First-principles data

Q: What does PBE0-D3(BJ)//ωB97X-D3(BJ) give for electron-induced dipolar dissociation (DD) of an isolated Ru(OH) molecule into Ru⁺ and [OH]⁻ (remark: not checked against measurements; an atom's spin-orbit lowering may be too small)?
A: The minimum energy thermochemically required for the reaction at 0 K is 8.92 eV.

Q: What does HSE06 on r²SCAN+rVV10 geometries give for 4-layer MoSe2 with AbA BcB AbA BcB stacking (stacking notation starts at the bottom, capitals mark anions) (remark: not checked against measurements)?
A: The calculated VBM–CBM gap is 1.6 eV.